Simulation summary

r²SCAN+U+rVV10 predicts that NaFe2I8 in C2/m has a volume of 39.4 A^3/atom.
r²SCAN gives Pd14CuTe in Amm2 a volume of 15.1 A^3/atom.